Task: estimate the DFT-r2SCAN result for an O interstitial in tetragonal Rb₂Ba₂₂Si₈O₃₉ (#83).
Answer: volume change on inserting one O atom -6.5 Å³ and ΔM_tot of the cell on adding one O atom 2 μB